First-principles data

Formula	Space group	System	Method	Calculated band-gap energy [eV]
Ba4SbBr5	C2/m	-	DFT (LDA)	1.6
Al7N5As2	R3m, rhombohedral	-	DFT (LDA)	0.0
YLuAl2O6	P-3m1, trigonal	-	DFT-HSE06	5.3
SnGe2SiO8	Cmmm, orthorhombic	under uniaxial strain of -0.8% in the [010] direction	DFT-r2SCAN	2.7
Tl2SbBi	F-43m, cubic	-	DFT-r2SCAN	0.0
Sr2ZrPdO6	Fm-3m, cubic	-	DFT-r2SCAN	1.7
Pt2Al	Pnma	+1.5% biaxial strain in the (100) plane	r2SCAN-L	0.0
Pd5SnPb	P4/mmm, tetragonal	-	DFT-PBEsol	0.0
MnP-type IrSi	Pnma	-	DFT-HSE06	0.0
HfPd2Se6	C2/m, monoclinic	biaxially strained by +2% in the (010) plane	HISS	0.7
LaFBr2	P6_3/mmc, hexagonal	-	TASK	4.8
PbHg2Se2Te	Immm, orthorhombic	at the lattice parameters of PbCd2Se2Te	DFT-PBEsol	0.0
delafossite LaCuO2	-	under biaxial strain of +3% in the (11-20) plane, other dimensions fixed	r2SCAN0	4.8
Ta2W3Ni	C2, monoclinic	under 8 GPa pressure	PBEsol+DMFT	0.0
marcasite FeS2	Pnnm	-	GW (G0W0 from PBE)	0.9
LaFe2CoC	P4/mmm, tetragonal	-	HLE17	0.0